Calculated properties

Compound; Space group; System; Functional; Remark; Result
tetragonal lithium rhodium hydride (Li4RhH5); I4/mmm; geometry optimized at the r²SCAN level; r²SCAN + SOC; -; "ballistic-limit conductance per cross-sectional area, current crossing the (001) plane 0.420 ×10¹⁵ S/m²; ballistic-limit conductance per cross-sectional area, current crossing the (100) plane 0.387 ×10¹⁵ S/m²; ballistic-limit conductance per cross-sectional area, current crossing the (110) plane 0.364 ×10¹⁵ S/m²; ballistic-limit conductance per cross-sectional area, current crossing the (101) plane 0.435 ×10¹⁵ S/m²; ballistic-limit conductance per cross-sectional area, current crossing the (111) plane 0.439 ×10¹⁵ S/m²"
tetragonal barium silver arsenide (BaAg2As2); I4/mmm; geometry optimized at the r²SCAN level; GGA-PBEsol; -; "ballistic-limit conductance per cross-sectional area, current crossing the (001) plane 0.362 ×10¹⁵ S/m²; ballistic-limit conductance per cross-sectional area, current crossing the (100) plane 0.210 ×10¹⁵ S/m²; ballistic-limit conductance per cross-sectional area, current crossing the (110) plane 0.221 ×10¹⁵ S/m²; ballistic-limit conductance per cross-sectional area, current crossing the (101) plane 0.236 ×10¹⁵ S/m²; ballistic-limit conductance per cross-sectional area, current crossing the (111) plane 0.232 ×10¹⁵ S/m²"
orthorhombic platinum nickel germanide (Pt2NiGe); Fmmm; r2SCAN-optimized geometry with lattice parameters a < b < c; LAK; -; ballistic-limit conductance per cross-sectional area, current crossing the (111) plane 0.177 ×10¹⁵ S/m²
C54 TiGe2; Fddd; a < b < c; r²SCAN + SOC; not checked against measurements; "ballistic-limit conductance per cross-sectional area, current crossing the (001) plane 0.473 ×10¹⁵ S/m²; ballistic-limit conductance per cross-sectional area, current crossing the (100) plane 0.573 ×10¹⁵ S/m²; ballistic-limit conductance per cross-sectional area, current crossing the (010) plane 0.494 ×10¹⁵ S/m²; ballistic-limit conductance per cross-sectional area, current crossing the (110) plane 0.552 ×10¹⁵ S/m²; ballistic-limit conductance per cross-sectional area, current crossing the (101) plane 0.542 ×10¹⁵ S/m²; ballistic-limit conductance per cross-sectional area, current crossing the (011) plane 0.526 ×10¹⁵ S/m²"
W5Si3; I4/mcm; -; RPBE; not checked against measurements; "ballistic-limit conductance per cross-sectional area, current crossing the (001) plane 0.427 ×10¹⁵ S/m²; ballistic-limit conductance per cross-sectional area, current crossing the (100) plane 0.493 ×10¹⁵ S/m²; ballistic-limit conductance per cross-sectional area, current crossing the (110) plane 0.470 ×10¹⁵ S/m²; ballistic-limit conductance per cross-sectional area, current crossing the (101) plane 0.456 ×10¹⁵ S/m²; ballistic-limit conductance per cross-sectional area, current crossing the (111) plane 0.463 ×10¹⁵ S/m²; orientation-averaged ballistic conductance per unit area 0.475 ×10¹⁵ S/m²"
LaRu2P2; I4/mmm; r2SCAN structure; r²SCAN + SOC; -; "ballistic-limit conductance per cross-sectional area, current crossing the (001) plane 0.669 ×10¹⁵ S/m²; ballistic-limit conductance per cross-sectional area, current crossing the (100) plane 0.436 ×10¹⁵ S/m²; ballistic-limit conductance per cross-sectional area, current crossing the (110) plane 0.428 ×10¹⁵ S/m²; ballistic-limit conductance per cross-sectional area, current crossing the (101) plane 0.500 ×10¹⁵ S/m²; ballistic-limit conductance per cross-sectional area, current crossing the (111) plane 0.466 ×10¹⁵ S/m²"
half-Heusler MgNiBi; F-43m; -; TASK; not checked against measurements; "ballistic-limit conductance per cross-sectional area, current crossing the (001) plane 0.668 ×10¹⁵ S/m²; ballistic-limit conductance per cross-sectional area, current crossing the (110) plane 0.658 ×10¹⁵ S/m²; ballistic-limit conductance per cross-sectional area, current crossing the (111) plane 0.685 ×10¹⁵ S/m²; orientation-averaged ballistic conductance per unit area 0.671 ×10¹⁵ S/m²"
orthorhombic Pb2BiAuTe2S3; Pmmn; at the r2SCAN equilibrium geometry, lattice constants ordered a < c < b; GGA-PBEsol; without dispersion, so weakly bound layers or chains may lie too far apart; ballistic-limit conductance per cross-sectional area, current crossing the (111) plane 0.110 ×10¹⁵ S/m²
hexagonal intermetallic Zr5Pb3Sn; P63/mcm; geometry optimized at the r²SCAN level; HSE; -; "ballistic-limit conductance per cross-sectional area, current crossing the (0001) plane 0.408 ×10¹⁵ S/m²; ballistic-limit conductance per cross-sectional area, current crossing the (10-10) plane 0.252 ×10¹⁵ S/m²; ballistic-limit conductance per cross-sectional area, current crossing the (11-20) plane 0.254 ×10¹⁵ S/m²; ballistic-limit conductance per cross-sectional area, current crossing the (10-11) plane 0.369 ×10¹⁵ S/m²"
tetragonal intermetallic PtPb4; P4/nbm; geometry optimized at the r²SCAN level; r²SCAN; -; "ballistic-limit conductance per cross-sectional area, current crossing the (001) plane 0.469 ×10¹⁵ S/m²; ballistic-limit conductance per cross-sectional area, current crossing the (100) plane 0.448 ×10¹⁵ S/m²; ballistic-limit conductance per cross-sectional area, current crossing the (110) plane 0.453 ×10¹⁵ S/m²; ballistic-limit conductance per cross-sectional area, current crossing the (101) plane 0.483 ×10¹⁵ S/m²; ballistic-limit conductance per cross-sectional area, current crossing the (111) plane 0.479 ×10¹⁵ S/m²"
orthorhombic silver antimonide (Ag3Sb); Pmmn; at the r2SCAN equilibrium geometry, lattice constants ordered a < c < b; r²SCAN + SOC; -; ballistic-limit conductance per cross-sectional area, current crossing the (111) plane 0.244 ×10¹⁵ S/m²
YRhGa; Pnma; r2SCAN structure, axes b < a < c; GGA-PBEsol; -; ballistic-limit conductance per cross-sectional area, current crossing the (111) plane 0.574 ×10¹⁵ S/m²
fluorite-type NbH2; Fm-3m; r2SCAN structure; r²SCAN; -; "ballistic-limit conductance per cross-sectional area, current crossing the (001) plane 0.946 ×10¹⁵ S/m²; ballistic-limit conductance per cross-sectional area, current crossing the (110) plane 0.914 ×10¹⁵ S/m²; ballistic-limit conductance per cross-sectional area, current crossing the (111) plane 0.902 ×10¹⁵ S/m²"
orthorhombic niobium boride (Nb2B3); Cmcm; crystal structure from r2SCAN, cell edges c, a, b in order of increasing length; LAK; -; "ballistic-limit conductance per cross-sectional area, current crossing the (001) plane 0.806 ×10¹⁵ S/m²; ballistic-limit conductance per cross-sectional area, current crossing the (100) plane 0.718 ×10¹⁵ S/m²; ballistic-limit conductance per cross-sectional area, current crossing the (010) plane 0.555 ×10¹⁵ S/m²; ballistic-limit conductance per cross-sectional area, current crossing the (110) plane 0.715 ×10¹⁵ S/m²; ballistic-limit conductance per cross-sectional area, current crossing the (101) plane 0.734 ×10¹⁵ S/m²; ballistic-limit conductance per cross-sectional area, current crossing the (011) plane 0.803 ×10¹⁵ S/m²"
LuPdGa; Pnma; r2SCAN structure, axes b < a < c; r²SCAN; -; ballistic-limit conductance per cross-sectional area, current crossing the (111) plane 0.573 ×10¹⁵ S/m²
fluorite-type LuH2; Fm-3m; geometry optimized at the r²SCAN level; LAK; -; "ballistic-limit conductance per cross-sectional area, current crossing the (001) plane 0.496 ×10¹⁵ S/m²; ballistic-limit conductance per cross-sectional area, current crossing the (110) plane 0.534 ×10¹⁵ S/m²; ballistic-limit conductance per cross-sectional area, current crossing the (111) plane 0.567 ×10¹⁵ S/m²"